pristine TiN(100), reaction HfCl4 → HfCl3* + Cl* at a full inhibitor layer of aniline (bound by aniline → C6H6N* + ½ H2; 4.5 per nm²), less one molecule per cell,, 1.78 nm² periodic slab, gas held at 10 Pa; transition-state theory on r²SCAN+rVV10 (remark: not checked against measurements; from a constrained structure, not a true saddle; the top may be a constrained point on the way into the layer; with estimated vibrations); log10 of the net rate per site in s⁻¹, ignoring competing reactions (150 °C): 1.7; log10 of the net rate per site in s⁻¹, ignoring competing reactions (250 °C): 1.4; log10 of the net rate per site in s⁻¹, ignoring competing reactions (350 °C): 1.3
amorphous Al2O3 with 7.2 OH per nm², reaction [C4H10O3P]* + Ru(tmm)(CO)3 → [C4H10O3P]Ru(tmm)(CO)2* + CO (Ru(tmm)(CO)3 = tricarbonyl(trimethylenemethane)ruthenium) at a full inhibitor layer of butylphosphonic acid (bound by BuPO3H2 + OH* → PC4H10O3* + H2O; 5.4 per nm²), 1.11 nm² cell, gas at 10 Pa; transition-state theory on rev-vdW-DF2//r²SCAN+rVV10 (remark: not checked against measurements; from a constrained structure, not a true saddle; one patch of a glass that a learned potential made; the final products' energy is unknown; the reference layer relaxed to a lower form; the slab has a lower form; with estimated vibrations); log10 of the net rate per site in s⁻¹, ignoring competing reactions (150 °C): -43.4; log10 of the net rate per site in s⁻¹, ignoring competing reactions (250 °C): -35.4; log10 of the net rate per site in s⁻¹, ignoring competing reactions (350 °C): -30.0
clean W(110) surface, reaction [C5H7O2]* + HfCp2Cl2 → Cl* + [C5H7O2]Hf(C5H5)2Cl* (HfCp2Cl2 = dichlorobis(cyclopentadienyl)hafnium) at a full inhibitor layer of acetylacetone (enol) (bound by Hacac → C5H7O2* + ½ H2; 2.7 per nm²), 1.48 nm² periodic slab, gas held at 10 Pa; transition-state theory on rev-vdW-DF2//r²SCAN+rVV10 (remark: not checked against measurements; an unconfirmed saddle; with estimated vibrations); log10 of the net rate per site in s⁻¹, ignoring competing reactions (150 °C): -23.0; log10 of the net rate per site in s⁻¹, ignoring competing reactions (250 °C): -19.0; log10 of the net rate per site in s⁻¹, ignoring competing reactions (350 °C): -16.3
OH-terminated amorphous HfO2 (6.7 OH nm⁻²), reaction [C5H7O2]* + Ru(tmm)(CO)3 → [C5H7O2]Ru(tmm)(CO)2* + CO (Ru(tmm)(CO)3 = tricarbonyl(trimethylenemethane)ruthenium) at a full inhibitor layer of acetylacetone (enol) (bound by Hacac + OH* → C5H7O2* + H2O; 3.3 per nm²), less one molecule per cell,, 1.19 nm² periodic slab, gas held at 10 Pa; transition-state theory on ωB97M-V//r²SCAN+rVV10 (remark: not checked against measurements; an unconfirmed saddle; one patch of a glass that a learned potential made; with estimated vibrations); log10 of the net rate per site in s⁻¹, ignoring competing reactions (150 °C): -18.9; log10 of the net rate per site in s⁻¹, ignoring competing reactions (250 °C): -15.4; log10 of the net rate per site in s⁻¹, ignoring competing reactions (350 °C): -13.0
bare Ru(0001), reaction Hf(NMe2)4 → C8H23HfN4* + H* (by C-H scission; Hf(NMe2)4 = tetrakis(dimethylamido)hafnium) at a full inhibitor layer of trimethoxy(propyl)silane (bound by Si(nPr)(OMe)3 → SiC6H15O3* + ½ H2; 1.9 per nm²), less one molecule per cell,, 1.57 nm² cell, gas at 10 Pa; transition-state theory on r²SCAN+rVV10 (remark: not checked against measurements; an unconfirmed saddle; assumes that the H is carried off; with estimated vibrations); log10 of the net rate per site in s⁻¹, ignoring competing reactions (150 °C): 4.1; log10 of the net rate per site in s⁻¹, ignoring competing reactions (250 °C): 4.1; log10 of the net rate per site in s⁻¹, ignoring competing reactions (350 °C): 4.0
a-Si3N4 with 4.3 NH2/nm² and 4.3 NH/nm², reaction ethanedithiol → C2H5S2* + H* (by S-H scission, opening one of the surface's Si-N bonds; ethanedithiol = 1,2-ethanedithiol), 1.16 nm² periodic slab, gas held at 10 Pa; transition-state theory on ωB97M-V//r²SCAN+rVV10 (remark: r2SCAN+rVV10 missed its lab check on sticking probabilities; a lower path may exist; its edge-sharing tetrahedra may be unusually reactive; one patch of a glass that a learned potential made; the product can fall back, so it assumes a further step that takes 1 s; the slab has a lower form; with estimated vibrations); log10 of the net rate per site in s⁻¹, ignoring competing reactions (150 °C): -7.8; log10 of the net rate per site in s⁻¹, ignoring competing reactions (250 °C): -9.1; log10 of the net rate per site in s⁻¹, ignoring competing reactions (350 °C): -9.9; log10 of the net rate per site in s⁻¹, ignoring competing reactions (450 °C): -10.6
amorphous SiO2 with 4.1 OH per nm², reaction O-H* + HfCp(NMe2)3 → O-Hf(C5H5)(NMe2)2* + HNMe2 (HfCp(NMe2)3 = (cyclopentadienyl)tris(dimethylamido)hafnium) at a full inhibitor layer of (dimethylamino)trimethylsilane (bound by SiMe3(NMe2) + H* → SiC3H9* + C2H7N; 2.8 per nm²), 1.45 nm² cell, gas at 10 Pa; transition-state theory on rev-vdW-DF2//r²SCAN+rVV10 (remark: not checked against measurements; a spectator ligand has slipped on or left its metal; from a constrained structure, not a true saddle; one patch of a glass that a learned potential made; the slab has a lower form; with estimated vibrations); log10 of the net rate per site in s⁻¹, ignoring competing reactions (150 °C): -29.9; log10 of the net rate per site in s⁻¹, ignoring competing reactions (250 °C): -25.1; log10 of the net rate per site in s⁻¹, ignoring competing reactions (350 °C): -21.9
OH-terminated amorphous Ta2O5 (4.7 OH nm⁻²), reaction O-H* + HfCl4 → O-HfCl3* + HCl at a full inhibitor layer of trimethoxy(propyl)silane (bound by Si(nPr)(OMe)3 + H* → SiC5H13O2* + CH4O; 1.6 per nm²), 1.27 nm² periodic slab, gas held at 10 Pa; transition-state theory on ωB97M-V//r²SCAN+rVV10 (remark: not checked against measurements; one patch of a glass that a learned potential made; the slab has a lower form; with estimated vibrations); log10 of the net rate per site in s⁻¹, ignoring competing reactions (150 °C): 4.0; log10 of the net rate per site in s⁻¹, ignoring competing reactions (250 °C): 4.1; log10 of the net rate per site in s⁻¹, ignoring competing reactions (350 °C): 4.1
bare Cu(111), reaction HfCl4 → HfCl3* + Cl* at a full inhibitor layer of ethanol (bound by EtOH → C2H5O* + ½ H2; 4.7 per nm²), 1.48 nm² cell, gas at 10 Pa; transition-state theory on rev-vdW-DF2//r²SCAN+rVV10 (remark: not checked against measurements; from a constrained structure, not a true saddle; includes a rearrangement of the surface; the inhibitors move aside, over an unknown barrier; the top may be a constrained point on the way into the layer; with estimated vibrations); log10 of the net rate per site in s⁻¹, ignoring competing reactions (150 °C): -2.3; log10 of the net rate per site in s⁻¹, ignoring competing reactions (250 °C): -1.6; log10 of the net rate per site in s⁻¹, ignoring competing reactions (350 °C): -1.1
clean (001) surface of C54-TiSi2, reaction Ru(chd)(CO)3 → Ru(CO)3* + chd* (with further changes of bonds; Ru(chd)(CO)3 = tricarbonyl(1,3-cyclohexadiene)ruthenium), 1.57 nm² periodic slab, gas held at 10 Pa; transition-state theory on rev-vdW-DF2//r²SCAN+rVV10 (remark: this method missed its lab check on sticking probabilities; a lower path may exist; includes a rearrangement of the surface; other bonds change too; the adsorbed molecule has a nearly broken bond; the product can fall back, so it assumes a further step that takes 1 s; the slab has a lower form); log10 of the net rate per site in s⁻¹, ignoring competing reactions (150 °C): -1.8; log10 of the net rate per site in s⁻¹, ignoring competing reactions (250 °C): -0.9; log10 of the net rate per site in s⁻¹, ignoring competing reactions (350 °C): -0.4; log10 of the net rate per site in s⁻¹, ignoring competing reactions (450 °C): 0.1
clean Mo(110) surface, reaction C2H3O* + H2O → C2H4O + OH* at a full inhibitor layer of acetic acid (bound by AcOH → C2H3O* + O* + ½ H2; 3.9 per nm²), 1.54 nm² periodic slab, gas held at 10 Pa; transition-state theory on r²SCAN+rVV10 (remark: this method missed its lab check on layers' densities and losses; the loss may only thin the layer); log10 of the net rate per site in s⁻¹, ignoring competing reactions (150 °C): -4.0; log10 of the net rate per site in s⁻¹, ignoring competing reactions (250 °C): -2.8; log10 of the net rate per site in s⁻¹, ignoring competing reactions (350 °C): -2.3; log10 of the net rate per site in s⁻¹, ignoring competing reactions (450 °C): -2.0
hydroxylated monoclinic ZrO2(-111) with 4.5 bridging OH nm⁻², reaction [C2H3O2]* + Hf(NMe2)4 → NMe2* + [C2H3O2]Hf(NMe2)3* (Hf(NMe2)4 = tetrakis(dimethylamido)hafnium) at a full inhibitor layer of acetic acid (bound by AcOH + OH* → C2H3O2* + H2O; 4.5 per nm²), less one molecule per cell,, 1.33 nm² periodic slab, gas held at 10 Pa; transition-state theory on HSE06-D3(BJ)//r²SCAN+rVV10 (remark: not checked against measurements; an unconfirmed saddle; in the adsorbed product the ligand only bridges to the surface; the product can fall back, so it assumes a further step that takes 1 s; with estimated vibrations); log10 of the net rate per site in s⁻¹, ignoring competing reactions (150 °C): -14.7; log10 of the net rate per site in s⁻¹, ignoring competing reactions (250 °C): -16.0; log10 of the net rate per site in s⁻¹, ignoring competing reactions (350 °C): -16.8